{"compound": "corundum (Al2O3)", "system": "interstitial Co atom, in its lowest form at each charge", "method": "DFT-r2SCAN", "remark": "the supercell may bias an open shell's anisotropy; not checked against measurements", "strain derivative of the defect formation energy, dE_f/dε, for biaxial tension in the (001) plane, q = +1, E_F at the VBM [meV/%]": -101, "formation energy change per unit tensile strain under [100] uniaxial stress, q = +1, E_F at the valence band maximum [meV/%]": -35}
{"compound": "α-quartz SiO2", "space_group": "P3221, no. 154", "system": "C-on-O substitution, in its lowest form at each charge", "method": "DFT-HSE06", "remark": "the supercell may bias an open shell's anisotropy; not checked against measurements", "strain derivative of the formation energy in charge state 0 under tensile biaxial strain in the (001) plane [meV/%]": -47, "strain sensitivity of the defect formation energy under [100] uniaxial tensile stress, signed minimum over orientations (q = 0) [meV/%]": -50, "strain derivative of the defect formation energy for uniaxial stress along [100] (tensile strain positive), charge state 0, maximum over defect orientations [meV/%]": -7}
{"compound": "MgO", "space_group": "Fm-3m", "system": "vacancy of O, in its lowest form at each charge", "method": "DFT-HSE06", "remark": "the supercell may bias an open shell's anisotropy; not checked against measurements", "strain derivative of the defect formation energy, dE_f/dε, for biaxial tension in the (001) plane, q = +1, E_F at the VBM [meV/%]": -36, "formation energy change per unit tensile strain under [110] uniaxial stress, q = +1, E_F at the valence band maximum [meV/%]": -17}
{"compound": "bixbyite In2O3", "system": "Ru-on-In substitution, in its lowest form at each charge", "method": "DFT-HSE06", "remark": "the supercell may bias an open shell's anisotropy; not checked against measurements", "strain derivative of the defect formation energy, dE_f/dε, for biaxial tension in the (001) plane, q = +2, E_F at the VBM [meV/%]": 48, "rate of change of the formation energy with uniaxial-stress tensile strain along [110], q = +2, Fermi energy at the valence band edge, lowest value over orientations [meV/%]": -4, "formation energy change per unit tensile strain under [110] uniaxial stress, highest value over orientations, q = +2, E_F at the valence band maximum [meV/%]": 37}
{"compound": "ZnGaInO4", "space_group": "P2/m, no. 10", "system": "Zn–Zn defect pair (Zn_Ga–Zn_Ga), with its cations ordered, in its lowest form at each charge", "method": "DFT-HSE06", "remark": "the supercell may bias an open shell's anisotropy; not checked against measurements", "strain derivative of the defect formation energy, dE_f/dε, for biaxial tension in the (001) plane, q = -1, E_F at the VBM [meV/%]": -111, "formation energy change per unit tensile strain under [100] uniaxial stress, q = -1, E_F at the valence band maximum [meV/%]": -8}
{"compound": "monoclinic Ga2O3", "system": "Zn-on-Ga substitution, in its lowest form at each charge", "method": "HSEsol", "remark": "the supercell may bias an open shell's anisotropy; not checked against measurements", "strain derivative of the defect formation energy, dE_f/dε, for biaxial tension in the (001) plane, q = +1, E_F at the VBM [meV/%]": -177, "formation energy change per unit tensile strain under [100] uniaxial stress, q = +1, E_F at the valence band maximum [meV/%]": -99}
{"compound": "monoclinic HfO2", "system": "Mg–C defect pair (Mg_Hf–C_O), in its lowest form at each charge", "method": "DD-r2SCAN", "remark": "the supercell may bias an open shell's anisotropy; not checked against measurements", "strain derivative of the formation energy in charge state 0 under tensile biaxial strain in the (001) plane [meV/%]": -18, "slope of defect formation energy vs. axial tensile strain, uniaxial stress in the [100] direction, q = 0 [meV/%]": -82}
{"compound": "tetragonal GeO2", "system": "vacancy–F defect pair (V_O–F_O), in its lowest form at each charge", "method": "DFT-r2SCAN", "remark": "the supercell may bias an open shell's anisotropy; not checked against measurements", "strain derivative of the formation energy in charge state 0 under tensile biaxial strain in the (001) plane [meV/%]": -266, "slope of defect formation energy vs. axial tensile strain, uniaxial stress in the [100] direction, q = 0 [meV/%]": -70}
{"compound": "hexagonal La2O3", "space_group": "P-3m1", "system": "Ni on La's site, in its lowest form at each charge", "method": "DFT-HSE06", "remark": "the supercell may bias an open shell's anisotropy; not checked against measurements", "strain derivative of the defect formation energy, dE_f/dε, for biaxial tension in the (001) plane, q = -2, E_F at the VBM [meV/%]": -127, "rate of change of the formation energy with uniaxial-stress tensile strain along [100], q = -2, Fermi energy at the valence band edge, lowest value over orientations [meV/%]": -38, "formation energy change per unit tensile strain under [100] uniaxial stress, highest value over orientations, q = -2, E_F at the valence band maximum [meV/%]": -9}
{"compound": "ZrHfO4", "space_group": "Pc, no. 7", "system": "vacancy–F defect pair (V_O–F_O), an ordered alloy, in its lowest form at each charge", "method": "DFT-r2SCAN", "remark": "the supercell may bias an open shell's anisotropy; not checked against measurements", "strain derivative of the formation energy in charge state 0 under tensile biaxial strain in the (001) plane [meV/%]": -7, "slope of defect formation energy vs. axial tensile strain, uniaxial stress in the [100] direction, q = 0 [meV/%]": 14}
{"compound": "beta-Si3N4", "system": "O–Mg defect pair (O_i–Mg_Si), in its lowest form at each charge", "method": "DD-r2SCAN", "remark": "the supercell may bias an open shell's anisotropy; not checked against measurements", "strain derivative of the defect formation energy, dE_f/dε, for biaxial tension in the (001) plane, q = -1, E_F at the VBM [meV/%]": -262, "rate of change of the formation energy with uniaxial-stress tensile strain along [100], q = -1, Fermi energy at the valence band edge, lowest value over orientations [meV/%]": -103, "formation energy change per unit tensile strain under [100] uniaxial stress, highest value over orientations, q = -1, E_F at the valence band maximum [meV/%]": -56}